DFT results

## Ce4AuCdCu2 (space group Pmmm, #47)
PW91 results
electronic density of states near the Fermi level (within about 0.2 eV): 2.190 states/eV per atom